{"formula": "Mg3CdTe4", "sg": "P-43m", "case": "Br incorporated on the Te sublattice, an ordered alloy", "xc": "HSE", "remark": "this charge state isn't settled", "distance from the Br atom to its nearest neighbour, Mg (charge -1) [Å]": 2.57, "displacement of the Br atom from the lattice site (charge -1) [Å]": 0.87}